Simulation summary

KBaSnNb3O9 in P3m1 by r²SCAN -> formation energy from the elements -2.7 eV per atom